AlInAs₂ (001) [zincblende (100)] with an Ir (100) overlayer was studied in r2SCAN+rVV10 with HSE06 band edges (remark: this method failed a lab check: a barrier's change between two metals on one substrate), where its ΦBn equals 0.445 eV and its ΦBp equals 0.954 eV. Within r2SCAN+rVV10 with HSE06 band edges, Fm-3m GdSb(100) on P-3m1 SrMg2N2(0001) (remark: this method failed a lab check: a barrier's change between two metals on one substrate; 4f levels left out) is found to have a ΦBn of 1.20 eV and a ΦBp of 1.75 eV. Within r2SCAN+rVV10 with HSE06 band edges, BaGeO₃ (001) with a Nb₆C₅ (111̄) overlayer, lattice match 2 (remark: this method failed a lab check: a barrier's change between two metals on one substrate) is found to have a ΦBn of 0.504 eV and a ΦBp of 5.00 eV. Within r2SCAN+rVV10 with HSE06 band edges, cubic ZnS (110) with a HoAs (100) overlayer (remark: this method failed a lab check: a barrier's change between two metals on one substrate; 4f levels left out) is found to have a ΦBn of 1.47 eV and a ΦBp of 1.94 eV.